Simulation summary

[DFT-HSE06] Os_Pt point defect in suspended monolayer 1T-PtS₂: stable defect charge q (EF = midgap) = 0.00 e, maximum stable defect charge q_max = 1 e, smallest stable q (signed) = -1 e